Compound & Symmetry & Case & Functional & Remark & Result \\
\hline
Cs2Pt2NiSe4 & Fmmm & (110) surface, 11.3 Å film & r2SCAN & - & work function 3.95 eV \\
SrCa4Au2 & P21/m & (100) surface plane, 7.6 Å thick film & HSE12s+SOC & - & computed band gap Eg 0.00 eV \\
ZrNbTe4 & P-3m1 & vanadium-on-Nb substitution, substituted fraction x = 1/4 & HSE06 & doubtful: it includes the strain energy of another functional's geometry & substitution energy E_sub -0.68 eV \\
CaMg5Y4 & P4/mmm & - & PET-OMAD-S (machine-learned potential) & without LO-TO splitting & highest phonon wavenumber at q = 0 (without LO–TO splitting) 222 1/cm \\